Simulation summary

At the r²SCAN level, AlTlSiO4 [Pnma, #62] shows a bulk modulus K of 63 GPa. At the r²SCAN level, Ta3Zr3N [Fd-3m, #227] shows a bulk modulus K of 160 GPa. According to r2SCAN+U, Fe17O18 [P-1, #2] has a bulk modulus K of 166 GPa. At the r2SCAN+rVV10 level, Bi3SbSe6 [R3m, #160] shows a bulk modulus K of 34 GPa. According to r²SCAN, ordered Ta0.5Nb0.5C [R-3m, #166] has a bulk modulus K of 325 GPa. At the r2SCAN+rVV10 level, PaCl4F [I4/m, #87] shows a bulk modulus K of 16 GPa. According to r²SCAN, WHo6O12 [R-3, #148] has a bulk modulus K of 164 GPa. At the r2SCAN+rVV10 level, BiIn4P3 [Amm2, #38] shows a bulk modulus K of 58 GPa.